{"compound": "amorphous In-Zn oxide (In:Zn = 1:3)", "system": "Zn atom (neighbours O at 1.90, 1.96 and 1.97 Å; nearest metal Zn at 2.73 Å; 3.1 Å from the defect) at an O vacancy holding one H (charge 0; as H on metal; the missing O was bonded to 2 In and 2 Zn; nearest metals Zn at 2.0 Å, In at 2.1 Å, In at 2.4 Å, Zn at 3.0 Å and Zn at 3.1 Å)", "method": "LAK on r²SCAN geometries", "remark": "a learned potential made the glass; this form is never the stable one in HSE06", "s-orbital spin population in the atom's PAW sphere [electrons]": 0.004, "p-electron spin moment of the atom within its PAW sphere [electrons]": 0.026, "on-site d spin population (PAW sphere) [electrons]": 0.026}
{"compound": "amorphous gallium-zinc oxide (1:1 Ga:Zn)", "system": "O atom (neighbours Ga at 1.90 Å (which has 4 O), Ga at 1.93 Å (4 O), Zn at 1.99 Å (3 O), Zn at 2.20 Å (4 O); 2.45 Å from the defect) at an O vacancy holding two H (charge +1; as two H on metals; the missing O was bonded to 2 Ga and 1 Zn; nearest metals Ga at 2.0 Å, Zn at 2.0 Å, Ga at 2.4 Å, Zn at 3.1 Å and Ga at 3.2 Å)", "method": "r²SCAN", "remark": "a learned potential made the glass; the structure isn't a minimum in HSE06; this form is never the stable one in HSE06", "s-orbital spin population in the atom's PAW sphere [electrons]": 0.005, "p-electron spin moment of the atom within its PAW sphere [electrons]": 0.046}
{"compound": "amorphous In-Ga-Zn-O (In:Ga:Zn = 1:3:2)", "system": "Ga atom (neighbours O at 1.78, 1.81 and 1.83 Å; nearest metal In at 2.95 Å; 3.72 Å from the defect) at an O vacancy holding one H (charge 0; as H on metal; the missing O was bonded to 1 In, 1 Ga and 1 Zn; nearest metals Zn at 1.9 Å, In at 2.2 Å, Ga at 2.9 Å, Zn at 3.3 Å and Zn at 3.7 Å)", "method": "HSE06 on r²SCAN geometries", "remark": "a learned potential made the glass; this form is never the stable one in HSE06", "s-orbital spin population in the atom's PAW sphere [electrons]": 0.030, "p-electron spin moment of the atom within its PAW sphere [electrons]": 0.068, "on-site d spin population (PAW sphere) [electrons]": 0.018}
{"compound": "amorphous In-Ga-Zn oxide (In:Ga:Zn = 4:1:1)", "system": "In atom (neighbours O at 2.05, 2.10, 2.12, 2.14 and 2.18 Å; nearest metal Zn at 2.99 Å; 2.8 Å from the defect) at interstitial H (charge 0; as H on metal; nearest metals Zn at 2.0 Å, In at 2.2 Å, Zn at 2.6 Å, In at 2.8 Å and In at 3.1 Å)", "method": "LAK on r²SCAN geometries", "remark": "a learned potential made the glass; the structure isn't a minimum in HSE06; this form is never the stable one in HSE06", "s-orbital spin population in the atom's PAW sphere [electrons]": -0.002, "p-electron spin moment of the atom within its PAW sphere [electrons]": -0.003, "on-site d spin population (PAW sphere) [electrons]": -0.001}
{"compound": "amorphous InGaZnO4 of low density (5.53 g/cm³)", "system": "Zn atom (neighbours O at 1.90, 2.00, 2.02 and 2.11 Å; H at 1.78 Å; nearest metal Ga at 2.83 Å; 1.78 Å from the defect) at interstitial H (charge 0; as H on metal; nearest metals Zn at 1.8 Å, Zn at 1.8 Å, Zn at 2.5 Å, Zn at 2.6 Å and Ga at 2.8 Å)", "method": "LAK on r²SCAN geometries", "remark": "a learned potential made the glass; the structure isn't a minimum in HSE06; this form is never the stable one in HSE06", "s-orbital spin population in the atom's PAW sphere [electrons]": -0.013, "p-electron spin moment of the atom within its PAW sphere [electrons]": -0.007, "on-site d spin population (PAW sphere) [electrons]": 0.088}
{"compound": "amorphous indium-gallium oxide (1:2 In:Ga)", "system": "In atom (neighbours O at 2.03, 2.04, 2.20, 2.22 and 2.30 Å; H at 2.19 Å; nearest metal Ga at 3.07 Å; 2.19 Å from the defect) at an O vacancy holding two H (charge +1; as two H on metals; the missing O was bonded to 1 In and 2 Ga; nearest metals Ga at 1.8 Å, In at 2.4 Å, In at 3.1 Å, Ga at 3.3 Å and Ga at 3.4 Å)", "method": "HSE06 on r²SCAN geometries", "remark": "a learned potential made the glass; this form is never the stable one in HSE06", "s-orbital spin population in the atom's PAW sphere [electrons]": -0.004, "p-electron spin moment of the atom within its PAW sphere [electrons]": -0.001, "on-site d spin population (PAW sphere) [electrons]": 0.003}
{"compound": "amorphous indium-gallium oxide (2:1 In:Ga)", "system": "O atom (neighbours Ga at 1.86 Å (which has 5 O), Ga at 1.89 Å (6 O), In at 2.12 Å (5 O); 3.18 Å from the defect) at an O vacancy (charge +1; the missing O was bonded to 1 In and 2 Ga; nearest metals Ga at 2.0 Å, In at 2.1 Å, Ga at 2.6 Å, Ga at 2.9 Å and In at 3.6 Å)", "method": "LAK on r²SCAN geometries", "remark": "a learned potential made the glass; the structure isn't a minimum in HSE06; it may ionize in a larger cell; this form is never the stable one in HSE06", "s-orbital spin population in the atom's PAW sphere [electrons]": 0.007, "p-electron spin moment of the atom within its PAW sphere [electrons]": 0.044}
{"compound": "amorphous In-Ga-Zn-O (In:Ga:Zn = 1:4:1)", "system": "Ga atom (neighbours O at 1.87, 1.94, 1.94, 1.97, 2.14 and 2.32 Å; nearest metal Ga at 2.90 Å; 4.03 Å from the defect) at interstitial H (charge 0; as a hydroxyl; nearest metals Ga at 2.1 Å, Ga at 2.4 Å, Zn at 2.4 Å, Ga at 2.6 Å and Ga at 3.3 Å)", "method": "HSE06 on r²SCAN geometries", "remark": "a learned potential made the glass; it may ionize in a larger cell; this form is never the stable one in HSE06", "s-orbital spin population in the atom's PAW sphere [electrons]": 0.003, "p-electron spin moment of the atom within its PAW sphere [electrons]": 0.002, "on-site d spin population (PAW sphere) [electrons]": 0.000}
{"compound": "Ga2O3 with an amorphous structure", "system": "Ga atom (neighbours O at 1.93, 1.94, 1.98, 2.03 and 2.12 Å; nearest metal Ga at 2.99 Å; 4.5 Å from the defect) at an O vacancy (charge +1; the missing O was bonded to 3 Ga; nearest metals Ga at 1.7 Å, Ga at 1.9 Å, Ga at 2.1 Å, Ga at 3.0 Å and Ga at 3.5 Å)", "method": "HSE06 on r²SCAN geometries", "remark": "a learned potential made the glass; this form is never the stable one in HSE06", "s-orbital spin population in the atom's PAW sphere [electrons]": 0.004, "p-electron spin moment of the atom within its PAW sphere [electrons]": 0.005, "on-site d spin population (PAW sphere) [electrons]": 0.001}
{"compound": "amorphous gallium-zinc oxide (5:1 Ga:Zn)", "system": "O atom (neighbours Ga at 1.90 Å (which has 3 O), Ga at 1.91 Å (5 O), Ga at 1.97 Å (5 O); 3.41 Å from the defect) at an O vacancy (charge +1; the missing O was bonded to 3 Ga; nearest metals Ga at 1.9 Å, Ga at 2.1 Å, Ga at 2.4 Å, Ga at 2.4 Å and Ga at 3.2 Å)", "method": "LAK on r²SCAN geometries", "remark": "a learned potential made the glass; this form is never the stable one in HSE06", "s-orbital spin population in the atom's PAW sphere [electrons]": 0.007, "p-electron spin moment of the atom within its PAW sphere [electrons]": 0.060}
{"compound": "amorphous indium-zinc oxide (1:2 In:Zn)", "system": "In atom (neighbours O at 2.13, 2.14, 2.16, 2.24, 2.28 and 2.29 Å; nearest metal Zn at 3.02 Å; 4.77 Å from the defect) at interstitial H (charge 0; as H on metal; nearest metals Zn at 1.7 Å, Zn at 1.8 Å, Zn at 2.5 Å, Zn at 3.1 Å and In at 3.3 Å)", "method": "LAK on r²SCAN geometries", "remark": "a learned potential made the glass; the structure isn't a minimum in HSE06; this form is never the stable one in HSE06", "s-orbital spin population in the atom's PAW sphere [electrons]": -0.002, "p-electron spin moment of the atom within its PAW sphere [electrons]": -0.001, "on-site d spin population (PAW sphere) [electrons]": 0.001}
{"compound": "amorphous In-Ga-Zn-O (In:Ga:Zn = 1:1:2)", "system": "O atom (neighbours Zn at 1.84 Å (which has 3 O), Zn at 1.97 Å (4 O), Zn at 1.98 Å (5 O); 3.31 Å from the defect) at an O vacancy (charge +1; the missing O was bonded to 2 In and 2 Zn; nearest metals Zn at 2.0 Å, In at 2.1 Å, In at 2.3 Å, Zn at 2.4 Å and In at 3.2 Å)", "method": "LAK on r²SCAN geometries", "remark": "a learned potential made the glass; this form is never the stable one in HSE06", "s-orbital spin population in the atom's PAW sphere [electrons]": 0.003, "p-electron spin moment of the atom within its PAW sphere [electrons]": 0.056}